DFT results

Task: estimate the rev-vdW-DF2 result for the reaction MoOCl4* → MoCl4* + O* on Si-terminated Mo3Si(110) precovered with 5.2 I per nm² (1.35 nm² cell) (remark: the layer rearranges into a higher form than its reference, and a lower one may exist).
Answer: length of the breaking Mo-O bond in the transition state 2.66 angstrom, rigid-slab imaginary frequency at the first-order saddle point, given as a positive number 180 cm^-1, net Bader charge of the adsorbate at the transition state -2.38 e and ΔE<sub>ZPE</sub>‡ for the forward reaction 0.00 eV